DFT results

## 4H-SiC, point defect Zn_Si, 4H polytype, charge -1, spin 1/2, on the hexagonal site of Si, about Cs symmetry, nucleus: C with 3 Si at 1.85 to 1.86 Å and 1 Zn at 2.17 Å, with the most spin
DD-PBE0 on HSE06 geometries results
¹³C isotropic hyperfine parameter a_iso: 44.2 MHz
dipolar ¹³C hyperfine coupling constant T (A∥ = a_iso + 2T): 41.8 MHz
N↑ − N↓ in the atom's Voronoi cell: 0.441 electrons

## β-Si3N4 [P63/m], C on Si's site, charge -3, spin 1/2, about C1 symmetry, nucleus: C with 2 N at 1.45 Å and 1 Si at 1.94 Å, part of the defect and with the most spin
r2SCAN on HSE06 geometries results
remark: this charge is never the stable one; in a test radical the isotropic part was over 25% off the all-electron value
¹³C isotropic hyperfine parameter a_iso: 262 MHz
dipolar ¹³C hyperfine coupling constant T (A∥ = a_iso + 2T): 78.6 MHz

## cubic diamond (C), nearest-neighbor Cᵢ–Cᵢ pair, charge -1, spin 1/2, about C1 symmetry, nucleus: C with 3 C at 1.36 to 1.43 Å, part of the defect, 2.21 Å from the atom with the most spin
DFT-HSE06 results
¹³C isotropic hyperfine parameter a_iso: 163 MHz
dipolar ¹³C hyperfine coupling constant T (A∥ = a_iso + 2T): 32.1 MHz
N↑ − N↓ in the atom's Voronoi cell: 0.275 electrons
net s-electron spin within the atom's projector augmented-wave sphere: 0.027 electrons
integrated p spin density inside the atomic PAW sphere: 0.176 electrons

## ZrHfO₄ [Pc], nearest-neighbor v_O–C_O pair, polar orthorhombic phase, Hf and Zr in alternate (001) planes, charge +1, spin 1/2, on the O site with 2 Hf and 2 Zr at a mean 2.19 Å and the O site with 2 Hf and 2 Zr at a mean 2.19 Å, about C1 symmetry, nucleus: C with 2 Hf at 2.15 to 2.19 Å and 2 Zr at 2.32 to 2.45 Å, part of the defect and with the most spin
r2SCAN on HSE06 geometries results
remark: this charge is never the stable one; in a test radical the isotropic part was over 25% off the all-electron value
¹³C isotropic hyperfine parameter a_iso: 92.0 MHz
dipolar ¹³C hyperfine coupling constant T (A∥ = a_iso + 2T): 58.6 MHz

## monoclinic HfO₂ [P2₁/c], point defect C_O, charge -1, spin 1/2, on the O site with 4 Hf at a mean 2.20 Å, about C1 symmetry, nucleus: C with 4 Hf at 2.15 to 2.27 Å, part of the defect and with the most spin
PBEsol on HSE06 geometries results
remark: this charge is never the stable one
¹³C isotropic hyperfine parameter a_iso: 29.2 MHz
dipolar ¹³C hyperfine coupling constant T (A∥ = a_iso + 2T): 53.3 MHz
N↑ − N↓ in the atom's Voronoi cell: 0.639 electrons

## zinc-blende SiGe [F-43m], C on Si's site next to a vacancy of Si, an ordered alloy, charge -1, spin 1/2, about Cs symmetry, nucleus: C with 4 Ge at 2.07 to 2.09 Å, part of the defect, 4.51 Å from the atom with the most spin
DFT-HSE06 results
remark: the ground state is unsure; may be spin-contaminated; rough, as it's sensitive to the k-mesh
¹³C isotropic hyperfine parameter a_iso: -26.1 MHz
dipolar ¹³C hyperfine coupling constant T (A∥ = a_iso + 2T): -2.56 MHz

## alpha-quartz SiO2 [P3221], B on Si's site next to C on O's site, charge 0, spin 1/2, about C1 symmetry, nucleus: C with 1 O at 1.38 Å, 1 B at 1.55 Å and 1 Si at 1.85 Å, part of the defect and with the most spin
DD-PBE0 on HSE06 geometries results
¹³C isotropic hyperfine parameter a_iso: 93.6 MHz
dipolar ¹³C hyperfine coupling constant T (A∥ = a_iso + 2T): 74.2 MHz
N↑ − N↓ in the atom's Voronoi cell: 0.761 electrons